Computed values

Mo(HBr)(NH₂)Br* dissociation to Mo(NH₂)Br* + HBr* on β-Mo₂N(001) (Mo/N termination) by RPBE//rev-vdW-DF2 (remark: this method puts whole depositions too far uphill; the program warned about an electronic state) -> reaction energy with each species adsorbed separately 0.03 eV
clean Ta(110), reaction AlHMe2 → AlMe2* + H* (dissociative adsorption), 1.23 nm² surface cell by r2SCAN+rVV10 (remark: not checked against measurements) -> reaction energy with the separated reactants as the zero of energy, to the product -3.38 eV
SiHOC(CH₃)(CHC(CH₃)(O))(a) → SiOC(CH₃)(CHC(CH₃)(O))(a) + H(a) on CoSi₂ (110) with Co/Si termination by rev-vdW-DF2 (remark: not checked against measurements) -> reaction energy with each species adsorbed separately 0.36 eV
Si(110) surface with each topmost Si atom bonded to one H atom, etch step (*Si)Si(OH)3 + HF(g) → *SiH + SiF(OH)3(g) (HF breaking the last Si-Si back bond; once the site has reacted with 2 H2O), 1.25 nm² surface cell by HSE06-D3(BJ)//r2SCAN+rVV10 with a CCSD(T) cluster correction (remark: not checked against measurements; may include the relief of strain in an etched pit) -> net energy change from isolated reactants to isolated products -2.89 eV, reaction energy from separated reactants to adsorbed products -3.19 eV, energy required to desorb the volatile reaction product 0.30 eV
reaction Rh(acac)(cod)* → Rh(cyclo[CH2CH2CHCHCH2CHCHCH])(acac)* + H* on Rh(100), acac: acetylacetonate, cod: 1,5-cyclooctadiene by RPBE//rev-vdW-DF2 (remark: this method puts whole depositions too far uphill) -> reaction energy with each species adsorbed separately 0.14 eV
Ru(101̄0) with 1.1×10¹⁴ cm⁻² Cl adsorbed on the terrace, etch step *RuCl3 + *Cl → RuCl4(g) (the Ru is an adatom, and takes Cl from the terrace), 0.92 nm² surface cell by r2SCAN+rVV10 (remark: not checked against measurements; its electronic state is in doubt; r2SCAN+rVV10's magnetism here may be an artefact) -> ΔEr for forming the adsorbed products, before they desorb 0.48 eV
reaction Al(N(CH3)2)(Me-amd)* → Al(Me-amd)* + N(CH3)2* on Al-terminated Ni2Al3(10-11), Me-amd: N,N'-dimethylacetamidinate by rev-vdW-DF2 (remark: this method puts whole depositions too far uphill) -> reaction energy with each species adsorbed separately -0.28 eV
reaction iPr-amd* → CH3CH(CH3)NC(CH3)NC(CH3)CH3* + H* on Al-terminated NiAl(100), iPr-amd: N,N'-diisopropylacetamidinate by optB88-vdW//rev-vdW-DF2 (remark: not checked against measurements) -> reaction energy with each species adsorbed separately -0.20 eV
Ge(111) surface with each topmost Ge atom bonded to one H atom, etch step (*Ge)3GeF + HF(g) + NH3(g) → (*Ge)2GeF2 + *GeH + NH3(g) (HF breaking the Ge-Ge back bond, with NH3 as the proton's relay), 1.25 nm² surface cell by HSE06-D3(BJ)//r2SCAN+rVV10 (remark: not checked against measurements) -> net energy change from isolated reactants to isolated products 0.46 eV
reaction of adsorbed RuCl₂(CO)₃ with adsorbed Al to form adsorbed RuCl(CO)₃ and adsorbed AlCl on Al/Ru-terminated RuAl(110) by r2SCAN+rVV10//rev-vdW-DF2 (remark: this method puts whole depositions too far uphill; the slab's lower magnetic state isn't used) -> reaction energy with each species adsorbed separately -1.22 eV
reaction Hf(NH2)CpCl2* → Hf(HCl)Cp(NH)Cl* on Hf/N-terminated HfN(100) by RPBE//rev-vdW-DF2 (remark: this method puts whole depositions too far uphill) -> reaction energy with each species adsorbed separately 2.93 eV
reaction Sc(acac)3* + H* → Sc(acac)2* + Hacac* on Sc/Si-terminated ScSi(010) (axes c < a < b), Hacac: acetylacetone (enol), acac: acetylacetonate by r2SCAN+rVV10//rev-vdW-DF2 (remark: this method puts whole depositions too far uphill) -> reaction energy with each species adsorbed separately -0.08 eV
the reaction CCHCHO* → CCHCO* + H* on Pt(111) by optB88-vdW//rev-vdW-DF2 (remark: not checked against measurements) -> reaction energy with each species adsorbed separately -0.26 eV
AlH(CH₃)₂* ⟶ AlH(CH₃)* + CH₃* on Al/Ir-terminated IrAl(110) with an F areal density of 9.8 atoms per nm², surface cell area 1.02 nm² by rev-vdW-DF2 (remark: this method puts whole depositions too far uphill; the surface itself rearranges; the layer rearranges into a higher form than its reference, and a lower one may exist; an adsorbed state may be short-lived; it may split as it lands; the layer has a lower arrangement that the search missed; the search may have missed a lower arrangement of the layer; may include a further rebuilding of the surface) -> reaction energy with each species adsorbed separately -0.43 eV
the reaction Al(CH3CH(CH2)CH3)3Br* + ZrBr3* → Al(CH3CH(CH2)CH3)2Br* + Zr(CH3CH(CH2)CH3)Br3* on Al-terminated D023-ZrAl3(110) by rev-vdW-DF2 (remark: this method puts whole depositions too far uphill) -> reaction energy with each species adsorbed separately -0.92 eV
elementary step MoI* → Mo* + I* on the Si-terminated Mo₃Si(110) surface bearing 11.8 pre-adsorbed Si per nm², surface cell area 1.35 nm² by optB88-vdW//rev-vdW-DF2 (remark: this method puts whole depositions too far uphill; the surface itself rearranges) -> reaction energy with each species adsorbed separately 0.43 eV
reaction Al(hfac)(CH₃)₂* → Al(CH₃)₂* + hfac* on Cu(111), hfac: hexafluoroacetylacetonate by rev-vdW-DF2 (remark: this method puts whole depositions too far uphill) -> reaction energy with each species adsorbed separately 1.27 eV
N₂H₄(ads) → 2 NH₂(ads) on Ir(211) with 12.8 preadsorbed F atoms per nm², surface cell area 1.09 nm² by rev-vdW-DF2 (remark: not checked against measurements; the layer rearranges into a higher form than its reference, and a lower one may exist) -> reaction energy with each species adsorbed separately 0.02 eV
reaction SiI₂OCH(CH₂N(CH₃)₂)(CH₃)* → dmap* + SiI₂* on Ni/Si-terminated NiSi(010) (axes b < a < c), dmap: 1-dimethylamino-2-propoxide by r2SCAN+rVV10//rev-vdW-DF2 (remark: not checked against measurements; the surface itself rearranges) -> reaction energy with each species adsorbed separately -0.75 eV
dissociation of adsorbed CH₃CH(CH₃)NCHCHNC(CH₃)CH₃ into adsorbed CH₃CH(CH₃)NCHCNC(CH₃)CH₃ and H on Ni(111) by RPBE//rev-vdW-DF2 (remark: not checked against measurements) -> reaction energy with each species adsorbed separately -0.21 eV
CF₂CCHC(CF₂)O* → CFCCHC(CF₂)O* + F* on Al/Cu-terminated θ-CuAl₂(101) by RPBE//rev-vdW-DF2 (remark: not checked against measurements; the surface itself rearranges) -> reaction energy with each species adsorbed separately -1.15 eV
amorphous SiC:H with a hydrogen content of 42 at.% (simulation cell Si₄₀C₄₄H₆₀), reaction Si-C + H2S → Si-SH + H-C of one molecule with one Si-C bond, average of 3 typical bonds by PBE0-D3(BJ) on r2SCAN+rVV10 geometries (remark: the same calculation in r2SCAN+rVV10 missed its lab check on reaction energies; the glass is a bond-switching model; many such bonds gave no path) -> net reaction energy E_rxn (reference: molecule in vacuum and empty glass matrix, negative values favorable) 1.60 eV
the reaction Si2H6* → 2 SiH3* on Si-terminated tetragonal MoSi2(112) precovered with 4.8 Cl per nm², 1.24 nm² cell by rev-vdW-DF2 (remark: not checked against measurements; the surface itself rearranges; the layer rearranges into a higher form than its reference, and a lower one may exist) -> reaction energy with each species adsorbed separately -0.36 eV
reaction Al(acac)I2* → Al(acac)I* + I* on Al/Cu-terminated η2-CuAl(001) (axes b < c < a), acac: acetylacetonate by rev-vdW-DF2 (remark: this method puts whole depositions too far uphill) -> reaction energy with each species adsorbed separately -0.65 eV